{"formula": "rubidium tetrafluoroaluminate", "sg": "P4/mmm, no. 123", "case": "element: Al", "xc": "r²SCAN", "main component V_zz of the aluminum EFG tensor [10²¹ V/m²]": -2.65, "field-gradient asymmetry (V_xx − V_yy)/V_zz at the Al nucleus": 0.00, "C_Q(²⁷Al) [MHz]": 9.40, "ν_NQR of the highest-frequency ²⁷Al line [MHz]": 2.82}